Simulation summary

When WPd3Pt12 in P4/mmm is calculated with r2SCAN, the enthalpy of formation is -0.11 eV/atom. When TaRh2Pt3 in Fddd is calculated with r2SCAN, the enthalpy of formation is -0.48 eV/atom. We ran r2SCAN on Pd9CuSb2 in P4/mmm and found that its enthalpy of formation is -0.28 eV/atom. We ran r2SCAN on Ba3CaZn2 in P4/mmm and found that its enthalpy of formation is -0.11 eV/atom. When BaV2F6 in P-31m is calculated with r2SCAN+U, the enthalpy of formation is -3.38 eV/atom. When Sr4As in Pm-3m is calculated with r2SCAN+rVV10, the enthalpy of formation is -0.57 eV/atom. We ran r2SCAN on tetragonal Mn3Ge and found that its enthalpy of formation is -0.16 eV/atom. When C15H13N3OS2 in P-1 is calculated with r2SCAN+rVV10, the enthalpy of formation is -0.07 eV/atom. We ran r2SCAN on manganese aluminum in Pmma and found that its enthalpy of formation is -0.29 eV/atom. Experimentally, MnAl (phase not stated) has a formation enthalpy of -43.4 kJ/mol, or -0.225 eV/atom. When NiCr15O24 in R3 is calculated with r2SCAN+U, the enthalpy of formation is -2.28 eV/atom. When Pa2AgAl3 in P63/mmc is calculated with r2SCAN, the enthalpy of formation is -0.27 eV/atom. We ran r2SCAN on TiAg3Au6 in P21/m and found that its enthalpy of formation is -0.16 eV/atom. When Sr2YPt9 in R-3m is calculated with r2SCAN, the enthalpy of formation is -0.82 eV/atom. When Ni5Pt in Cm is calculated with r2SCAN, the enthalpy of formation is 0.02 eV/atom. When NaMn2H2Si3BO11 in P-1 is calculated with r2SCAN+U, the enthalpy of formation is -2.51 eV/atom. When Ba4Y2Cu5O14 in Cm is calculated with r2SCAN, the enthalpy of formation is -2.05 eV/atom. When Ba3La2(CO3)5F2 in C2/m is calculated with r2SCAN, the enthalpy of formation is -2.68 eV/atom. We ran r2SCAN on HgPdP2O7 in C2/c and found that its enthalpy of formation is -1.68 eV/atom. We ran r2SCAN on Eu2ScNbO7 in Imma and found that its enthalpy of formation is -3.32 eV/atom. We ran r2SCAN+U+rVV10 on RbKMnCl4 in P21/m and found that its enthalpy of formation is -1.98 eV/atom. We ran r2SCAN on Mn2Pd2PtCu2 in C2/m and found that its enthalpy of formation is -0.36 eV/atom. When Sc4InGa3 in Pmm2 is calculated with r2SCAN, the enthalpy of formation is -0.60 eV/atom. We ran r2SCAN+rVV10 on LiHg2Cl5 in P1 and found that its enthalpy of formation is -1.11 eV/atom. We ran r2SCAN on La2Pt2Ge in Immm and found that its enthalpy of formation is -1.13 eV/atom. When HgGa2SnCl8 in R-3m is calculated with r2SCAN+rVV10, the enthalpy of formation is -1.19 eV/atom. We ran r2SCAN on Mg2RhGe in P63/mmc and found that its enthalpy of formation is -0.52 eV/atom. When V3Ru4Si in R-3m is calculated with r2SCAN, the enthalpy of formation is -0.49 eV/atom. When Pd5AgZn4 in P4/mmm is calculated with r2SCAN, the enthalpy of formation is -0.51 eV/atom. We ran r2SCAN on La3Au2Ga9 in Immm and found that its enthalpy of formation is -0.63 eV/atom. When Ca2NiIrO6 in C2/m is calculated with r2SCAN+U, the enthalpy of formation is -2.00 eV/atom. We ran r2SCAN+rVV10 on YAu2Te3 in C2/m and found that its enthalpy of formation is -0.65 eV/atom. We ran r2SCAN+rVV10 on Ag2BiTe3 in Cmcm and found that its enthalpy of formation is -0.07 eV/atom.